Calculated properties

monoclinic HfO2 [P21/c], Y on Hf's site next to interstitial Li, charge -1, spin 1/2, about C1 symmetry, nucleus: Hf with 7 O at 2.08 to 2.26 Å, 3.21 Å from the atom with the most spin | DD-PBE0 on HSE06 geometries (remark: this charge is never the stable one) | net spin on the atom (in its Voronoi cell) 0.154 electrons
4H-SiC [P6₃mc], C on the Si site paired with substitutional Ti on the Si site (C_Si–Ti_Si), 4H polytype, charge -1, spin 1/2, on the quasi-cubic site of Si and the quasi-cubic site of Si, about C1 symmetry, nucleus: Si with 4 C at 1.83 to 1.90 Å, 3.16 Å from the atom with the most spin | PBEsol on HSE06 geometries | net spin on the atom (in its Voronoi cell) 0.016 electrons